DFT-r2SCAN run on hcp Fe (space group P63/mmc) finished: wavenumber of the lowest-lying optical phonon at the Brillouin zone centre (negative if imaginary) = 244.3 cm⁻¹